Calculated properties

Compound; Space group; Method; Remark; Magnetic moment per atom [Bohr magnetons per atom]
Pd2AlSi; P21; r²SCAN; -; 0.00
Sr2LaInS4; P4/mmm; r2SCAN+rVV10; -; 0.00
LiMgMn2S4; P1, triclinic; r²SCAN; -; 0.00
Sc4RhCd; F-43m, cubic; r²SCAN; the magnetic order is undecided; 0.10
Fe2GaMoO6; Pna2_1, orthorhombic; r2SCAN+U; -; 0.00
RbBiV2O6; P4/mmm, tetragonal; r2SCAN+U; -; 0.00
RbSnVSe4; P2_1, monoclinic; r2SCAN+rVV10; -; 0.00
Ba3GeSi2O9; Amm2, orthorhombic; r²SCAN; -; 0.00
ordered FeTe0.5Se1.5; Pm, monoclinic; r²SCAN; -; 0.00
LiCuSi; P6_3/mmc, hexagonal; r²SCAN; -; 0.00
EuVO4; I4_1/amd, tetragonal; r2SCAN+rVV10; the magnetic order is undecided; 1.00
Lu2OsCl2; R-3m; r2SCAN+rVV10; -; 0.13
FeV2O6; P4_2/mnm, tetragonal; r²SCAN; -; 0.44
TiWB2; Amm2, orthorhombic; GGA-PBE; -; 0.00
ZrICl2; Pmmn, orthorhombic; r2SCAN+rVV10; -; 0.00
CsSnI3; Pnma, orthorhombic; GGA-PBE; -; 0.00
LiSrSF; P4/nmm; r²SCAN; -; 0.00
AgAuS; Pbcm, orthorhombic; r2SCAN+rVV10; -; 0.00
TmPt5; F-43m, cubic; r²SCAN; 4f moments left out; 0.00
SrCa2P2; P-3m1, trigonal; HSEsol; -; 0.00
NaBF4; Pmn2_1, orthorhombic; HSE; -; 0.00
CsSrI3; Cmcm, orthorhombic; vdW-DF3-opt2; -; 0.00
NaLaVO4; P2_1/c, monoclinic; r2SCAN+U; the magnetic order is undecided; 0.14
RbHfOF3; P2_1/m, monoclinic; r²SCAN; -; 0.00